DFT results

- ordered Ca3Sn0.5Si0.5O (space group P4/mmm, no. 123), +2.4% biaxial strain in the (110) plane: SOGGA11 energy relative to the unstrained cell 6.512 meV/atom, mean in-plane stress, positive in tension 2.073 GPa